Sb replacing Si at the NiSi₂(111)/α-quartz SiO₂(0001) coincidence interface (Si-terminated NiSi₂, O-terminated SiO₂), solute coverage 1 atom per 0.88 nm², 7:4 coincidence cell, 19.1° rotation, SiO₂ strained 2.4% and 2.4% | DFT (PBEsol) (remark: the same calculation in r2SCAN missed its lab check; an idealized interface, with no sites tried inside the SiO2; the partner has distorted; the fracture surfaces are metastable; the conductor would break within itself first; the bare oxygen-rich face may have a lower form) | solute-induced change in the work of separation per solute atom in the Rice-Wang model, solute on the NiSi₂ side after fracture (negative = embrittling): -0.59 eV
Cr at the Σ7 (321)[-111] symmetric tilt grain boundary in bcc Mo, one solute per 0.93 nm² of boundary area | DFT (r2SCAN) (remark: only its sign was checked against measurements) | ΔW_sep per solute atom (Rice-Wang), solute at the most stable site of either fracture surface, negative for embrittlement: -0.04 eV | change in the Griffith work of interfacial separation due to the solute (most stable site on either fracture surface): -0.01 J/m^2